Calculated properties

orthorhombic Ba3SrTe4 (barium strontium telluride) [Cmmm]; r2SCAN+rVV10; ω_max 148 cm-1; maximum ω_LO(Γ) 148 cm-1; mean phonon frequency 85 cm-1; Debye temp. (from avg. phonon frequency) 164 K; largest gap in the phonon spectrum 0 cm-1; zero-point energy (ZPE) 15.9 meV atom⁻¹
In2TiO5 [Pnma]; r²SCAN; isochoric specific heat capacity (298 K) 0.432 kJ/(kg K)
Mo2TeSe3 [P3m1]; r2SCAN+rVV10 and r2SCAN; maximum thickness-shear-mode (TSM) coupling coefficient k² 0.4 %; maximum effective transverse piezoelectric stress constant of a clamped thin film 0.05 C/m²; maximum piezoelectric energy-harvesting figure of merit (FOM) 0.02 GPa
tetragonal AlVMoO6 (aluminum vanadium molybdenum oxide) [P42nm]; r2SCAN+U; square root of the c-axis mean-square displacement (MSD) of Al at 298 K 0.059 angstrom; rms thermal displacement of Al atoms normal to the c axis at 298 K 0.062 angstrom; square root of the c-axis mean-square displacement (MSD) of V at 298 K 0.071 angstrom; rms thermal displacement of V atoms normal to the c axis at 298 K 0.069 angstrom; square root of the c-axis mean-square displacement (MSD) of Mo at 298 K 0.065 angstrom; rms thermal displacement of Mo atoms normal to the c axis at 298 K 0.060 angstrom
YbClF [P4/nmm], holes; HSE06 with spin–orbit coupling (remark: The holes are so heavy that they may hop rather than move in bands, which the calculation assumes); Seebeck coefficient at 300 K and a carrier concentration of 1e+18 cm⁻³ 996 μV K⁻¹; Seebeck coefficient at 300 K and a carrier concentration of 1e+19 cm⁻³ 797 μV K⁻¹; Seebeck coefficient at 300 K and a carrier concentration of 1e+20 cm⁻³ 599 μV K⁻¹; Seebeck coefficient at 300 K and a carrier concentration of 1e+21 cm⁻³ 400 μV K⁻¹
tetragonal Ba2CuAuO4 (barium copper gold oxide) [P4/mmm]; r²SCAN; vibrational Helmholtz free energy at 50 K 42 meV atom⁻¹; vibrational Helmholtz free energy at 100 K 38 meV atom⁻¹; vibrational Helmholtz free energy at 200 K 21 meV atom⁻¹; vibrational Helmholtz free energy at 298 K -6 meV atom⁻¹; vibrational Helmholtz free energy at 600 K -129 meV atom⁻¹; vibrational Helmholtz free energy at 1000 K -350 meV atom⁻¹
monoclinic SnTaF7 (tin tantalum fluoride) [P21/m], p-type conduction; HSE06 with spin–orbit coupling; peak τ-scaled power factor σS²/τ at 300 K 16 ×10¹⁰ W/(m K² s); peak τ-scaled power factor σS²/τ at 600 K 23 ×10¹⁰ W/(m K² s); peak τ-scaled power factor σS²/τ at 900 K 25 ×10¹⁰ W/(m K² s)
Sr2MnTiO6 [Fm-3m]; r2SCAN+U; √⟨u²⟩ per Cartesian component for Sr at 298 K 0.074 angstrom; √⟨u²⟩ per Cartesian component for Mn at 298 K 0.049 angstrom; √⟨u²⟩ per Cartesian component for Ti at 298 K 0.057 angstrom; √⟨u²⟩ per Cartesian component for O at 298 K 0.080 angstrom
Cs2NbF6 [C2/m]; PBEsol+U; ion-clamped dielectric constant 2.41; vibrational part of the static dielectric constant 6.25; index of refraction (n) 1.55; birefringence Δn 0.028; R (below E_g) 0.047; α_el 13.1 Å³ per formula unit
orthorhombic WMoSe4 (tungsten molybdenum selenide) [Cmm2]; r2SCAN and r2SCAN+rVV10 (remark: signs depend on the cell's orientation); electronic contribution to the electro-optic coefficient r23 0.26 pm/V; electronic contribution to the electro-optic coefficient r13 -0.18 pm/V; electronic contribution to the electro-optic coefficient r51 -0.19 pm/V; electronic contribution to the electro-optic coefficient r33 0.12 pm/V; electronic contribution to the electro-optic coefficient r42 0.11 pm/V
trigonal BaMg2P2 (barium magnesium phosphide) [P-3m1]; r2SCAN+rVV10; √⟨u²⟩ per Cartesian component for Ba at 298 K 0.091 angstrom; √⟨u²⟩ per Cartesian component for Mg at 298 K 0.094 angstrom; √⟨u²⟩ per Cartesian component for P at 298 K 0.084 angstrom
monoclinic Pd7Se2 (palladium selenide) [P21/c]; GGA-PBEsol; TCR at 300 K 0.35 % per K; electrical resistivity at 77 K 17 uOhm cm; lowest 8 nm nanowire resistivity among the three axes at 300 K 110 uOhm cm; electronic mean free path λ at T = 300 K weighted by contribution to the current 3.3 nm; transport relaxation time τ_tr (Drude model, 300 K) 10 fs; Wiedemann–Franz electronic thermal conductivity at 300 K 8.8 W/m-K
tetragonal Cd2OTe [I-42d], electrons as charge carriers; r2SCAN with spin–orbit coupling (remark: The undoped crystal's own electrons and holes change the coefficient by 10 μV/K or more up to 10¹⁸ per cm³ at 300 K, up to 10¹⁹ at 600 K and up to 10¹⁹ at 900 K, and the second set's often at heavier doping and lower temperature too. Those values hang on the gap, and on giving electrons and holes the same relaxation time. r2SCAN usually makes a gap too narrow. HSE06 gives these bands a gap of 0.41 eV); Seebeck coefficient at 300 K and a carrier concentration of 1e+18 cm⁻³ -77 μV K⁻¹; Seebeck coefficient at 300 K and a carrier concentration of 1e+19 cm⁻³ -48 μV K⁻¹
Rb2C6O4Br2·2H2O [P21/c], holes; r2SCAN with spin–orbit coupling (remark: The undoped crystal's own electrons and holes change the coefficient by 10 μV/K or more up to 10¹⁸ per cm³ at 900 K, and the second set's often at heavier doping and lower temperature too. Those values hang on the gap, and on giving electrons and holes the same relaxation time. r2SCAN usually makes a gap too narrow. HSE06 gives these bands a gap of 2.29 eV); Seebeck coefficient at 600 K and a carrier concentration of 1e+18 cm⁻³ 766 μV K⁻¹; Seebeck coefficient at 600 K and a carrier concentration of 1e+19 cm⁻³ 568 μV K⁻¹; Seebeck coefficient at 600 K and a carrier concentration of 1e+20 cm⁻³ 369 μV K⁻¹; Seebeck coefficient at 600 K and a carrier concentration of 1e+21 cm⁻³ 162 μV K⁻¹
cubic LiInRh4O8 (lithium indium rhodium oxide) [F-43m]; r²SCAN (remark: signs depend on the cell's orientation); d14 coefficient 4.2 pC/N
theta-Al2Cu; r²SCAN; √⟨u²⟩ per Cartesian component for Cu at 0 K 0.042 angstrom; √⟨u²⟩ per Cartesian component for Al at 0 K 0.056 angstrom
tetragonal Hf2O5S2Y2 [I4/mmm]; r²SCAN (remark: has imaginary modes); frequency of the most unstable phonon mode -36 cm-1; ω_max 957 cm-1; maximum ω_LO(Γ) 957 cm-1
hexagonal BaGe3 (barium germanide) [P63/mmc]; r²SCAN; √⟨u²⟩ per Cartesian component for Ba at 0 K 0.042 angstrom; √⟨u²⟩ per Cartesian component for Ge at 0 K 0.049 angstrom
KCr3S5 [C2/m], at 600 K; r²SCAN; third- to second-order force ratio F_3/F_2 in percent at classical thermal displacements 23; four-phonon share of heat-carrying phonon scattering in per cent 21; 100 × κ_C/(κ_P + κ_C) 11
Ga4AlSb5 [R3m], at 300 K; r2SCAN+rVV10; phonon thermal conductivity along the a axis 34 W/m-K; lattice contribution to the b-axis thermal conductivity 34 W/m-K; c-axis lattice thermal conductivity 26 W/m-K
MoS2 [P63/mmc]; HSE06 with spin–orbit coupling; undoped conductivity σ divided by scattering time τ at 900 K 0.00021 ×10¹⁸ per Ω m s
orthorhombic BaCuLaSSe2 [Cmcm], electrons as charge carriers; r2SCAN with spin–orbit coupling; peak τ-scaled power factor σS²/τ at 300 K 3.5 ×10¹⁰ W/(m K² s); peak τ-scaled power factor σS²/τ at 600 K 9.8 ×10¹⁰ W/(m K² s); peak τ-scaled power factor σS²/τ at 900 K 18 ×10¹⁰ W/(m K² s)
orthorhombic SmBr3 (samarium bromide) [Cmcm]; r2SCAN+rVV10 and r2SCAN; Raman shift of the strongest line 159 cm-1; area % of the strongest Raman peak 38; Raman scattering efficiency S of the strongest mode 160 ×10⁻⁹ per cm per sr; spectrally integrated Raman efficiency (all bands) 410 ×10⁻⁹ per cm per sr; mean ε_∞ 4.19
rhombohedral Mg4ZnSe5 (magnesium zinc selenide) [R3m]; r2SCAN and r2SCAN+rVV10; ion-clamped dielectric constant 4.64; vibrational part of the static dielectric constant 2.58; index of refraction (n) 2.15; birefringence Δn 0.032; R (below E_g) 0.134; α_el 33.1 Å³ per formula unit
Ge2SiSe4 [P21/c]; r2SCAN+rVV10 and r2SCAN; vibrational frequency with the highest IR intensity 86 cm-1; infrared intensity I_IR of the strongest IR-active phonon 366 km/mol; total infrared absorption intensity 2069 km/mol; frequency of the highest polar LO mode 449 cm-1
hexagonal OSeSrZn [P63mc]; r²SCAN; ε_s 10
monoclinic Mg2HgSe3 (magnesium mercury selenide) [Cc]; r2SCAN with spin–orbit coupling; equilibrium electron-hole pair density of the undoped crystal at 900 K 1.4e+15 cm^-3
BiS2 [C2/m], holes; r2SCAN with spin–orbit coupling (remark: The undoped crystal's own electrons and holes change the coefficient by 10 μV/K or more up to 10¹⁸ per cm³ at 900 K, and the second set's often at heavier doping and lower temperature too. Those values hang on the gap, and on giving electrons and holes the same relaxation time. r2SCAN usually makes a gap too narrow. HSE06 gives these bands a gap of 1.47 eV); Seebeck coefficient at 600 K and a carrier concentration of 1e+18 cm⁻³ 760 μV K⁻¹; Seebeck coefficient at 600 K and a carrier concentration of 1e+19 cm⁻³ 562 μV K⁻¹; Seebeck coefficient at 600 K and a carrier concentration of 1e+20 cm⁻³ 364 μV K⁻¹; Seebeck coefficient at 600 K and a carrier concentration of 1e+21 cm⁻³ 173 μV K⁻¹
monoclinic PRuS [P21/c]; r²SCAN; % change in a per 1% change in cell volume 0.35; per cent change in b-axis length for a unit-cell volume change of 1 per cent 0.30; % change in c per 1% change in cell volume 0.33
tetragonal Cl2Cs2N2O6Pb [I41/amd]; r²SCAN; ω_max 1500 cm-1; mean phonon frequency 382 cm-1; Debye temp. (from avg. phonon frequency) 732 K; largest gap in the phonon spectrum 482 cm-1; zero-point energy (ZPE) 71.0 meV atom⁻¹; isochoric specific heat capacity (298 K) 0.362 kJ/(kg K)
sellaite (F2Mg), at 600 K; r²SCAN; third- to second-order force ratio F_3/F_2 in percent at classical thermal displacements 25; four-phonon share of heat-carrying phonon scattering in per cent 16; 100 × κ_C/(κ_P + κ_C) 6
Rb3Al2(PO4)3 [Cmc21]; r²SCAN; vibrational Helmholtz free energy at 50 K 85 meV atom⁻¹; vibrational Helmholtz free energy at 100 K 82 meV atom⁻¹; vibrational Helmholtz free energy at 200 K 70 meV atom⁻¹; vibrational Helmholtz free energy at 298 K 50 meV atom⁻¹; vibrational Helmholtz free energy at 600 K -40 meV atom⁻¹; vibrational Helmholtz free energy at 1000 K -213 meV atom⁻¹